1. BSbO₄ (#141): DFT (r2SCAN) electron effective mass 0.30 electron masses
2. CaFCl (#129), +1.5% biaxial strain in the (001) plane, other dimensions held: r2SCAN+D3(BJ) electron effective mass 0.67 electron masses
3. monoclinic Li₂MnO₃: vdW-DF (remark: doubtful) electron effective mass 3.67 electron masses
4. Ag₃CuI₄ (#215), +2.4% biaxial strain in the (110) plane: DFT (PBE) electron effective mass 0.17 electron masses
5. Y₃Sc₂InN₆ (#8), +3% shear strain between [100] and [010]: DFT (PBEsol) (remark: doubtful) electron effective mass 0.34 electron masses
6. ordered MgTe₀.₂₅Se₀.₇₅ (#215): DFT (PBEsol) electron effective mass 0.21 electron masses
7. TaNbO5 (Pmc21), +1.5% biaxial strain in the (010) plane: DFT (r2SCAN) electron effective mass 0.81 electron masses
8. rutile TiO₂, +1.5% shear strain between [001] and [100]: DFT (PBE) (remark: doubtful) electron effective mass 0.87 electron masses; vs measured: unstrained TiO2 (anatase, I41/amd): electron mass 1 m_e (single crystal)